LDA run on monoclinic P21/c Hf0.5Zr0.5O2 with 6.25% cation-site La doping and 1.56% of O sites vacant for charge compensation, clamped to the polar phase's (001) plane at -3% biaxial strain, in its own lowest orientation, one quasi-random Hf15Zr15La2O63 cell (remark: not checked against measurements) finished: shortest axis of the pseudocubic unit cell = 4.872 Å, intermediate pseudocubic lattice constant = 5.068 Å, longest cell edge in the pseudocubic setting = 5.352 Å
r2SCAN+rVV10 run on monoclinic (P21/c) Hf0.5Zr0.5O2, clamped to the polar phase's (011) plane at +1% biaxial strain, in its own lowest orientation, one quasi-random Hf16Zr16O64 cell (remark: not checked against measurements) finished: shortest axis of the pseudocubic unit cell = 4.989 Å, intermediate pseudocubic lattice constant = 5.241 Å, longest cell edge in the pseudocubic setting = 5.303 Å
LDA run on tetragonal (P42/nmc) Hf0.5Zr0.5O2 with Al on 6.25% of the cation sites and compensating vacancies on 1.56% of the O sites, clamped to the polar phase's (001) plane at 0% biaxial strain, in its own lowest orientation, one quasi-random Hf15Zr15Al2O63 cell (remark: not checked against measurements; the tetragonal cell is distorted, and is tetragonal only on average) finished: shortest axis of the pseudocubic unit cell = 4.977 Å, intermediate pseudocubic lattice constant = 5.012 Å, longest cell edge in the pseudocubic setting = 5.179 Å
PBEsol run on Hf0.5Zr0.5O2 in the monoclinic P21/c phase with cation-site fractions of 6.25% La and 3.12% Ge and a compensating O-site vacancy fraction of 1.56%, stress-free, one quasi-random Zr15Hf14La2GeO63 cell (remark: not checked against measurements) finished: shortest axis of the pseudocubic unit cell = 5.141 Å, intermediate pseudocubic lattice constant = 5.197 Å, longest cell edge in the pseudocubic setting = 5.322 Å